{"compound": "the reaction MoOBr4* → MoOBr3* + Br* on Si-terminated Mo5Si3(110)", "method": "RPBE//rev-vdW-DF2", "remark": "this method puts whole depositions too far uphill", "reaction energy at infinite separation of the adsorbed species [eV]": -1.22}
{"compound": "reaction Al(C₂H₅)F* → AlF* + C₂H₅* on Al-terminated D0₂₃-ZrAl₃(110)", "method": "RPBE//rev-vdW-DF2", "remark": "this method puts whole depositions too far uphill", "reaction energy at infinite separation of the adsorbed species [eV]": 0.45}
{"compound": "bare monoclinic HfO2(-111)", "system": "ligand transfer O* + MoF6 → O-MoF5* + F*, which hands F to a top Hf atom (originally bonded to 6 O), 1.31 nm² cell", "method": "rev-vdW-DF2//r²SCAN+rVV10", "remark": "not checked against measurements; a halogen has also taken the site of a surface O", "lowest reaction energy found among the sites, separated reactants to product [eV]": -3.21}
{"compound": "the reaction Si3H8* → SiH3SiH2* + SiH3* on Si-terminated tetragonal MoSi2(112) precovered with 3.6 (Cp) per nm²", "system": "1.65 nm² cell", "method": "rev-vdW-DF2", "remark": "not checked against measurements; the layer rearranges into a higher form than its reference, and a lower one may exist; the search may have missed a lower arrangement of the layer", "reaction energy at infinite separation of the adsorbed species [eV]": 0.13}